{"compound": "near-interfacial oxygen vacancy in the Al2O3/In0.5Ga0.5As(110) system", "system": "0.8 Å into the amorphous Al2O3 from interface 2, the lower (110) face of In0.5Ga0.5As against Al2O3, at a site bonded to 2 Al + 1 Ga", "method": "DFT (r2SCAN)", "remark": "one site in one model; one charge is only metastable; includes a wider rearrangement of the stack; the same calculation in HSE06 missed its lab check", "defect transition level (0/-1) above EV of In0.5Ga0.5As [eV]": 0.44}